DFT results

As9Ge27Sb11Se53 glass | a learned potential | density 4.632 g/cm³ | number density 34.181 atoms/nm³ | mean coordination 2.797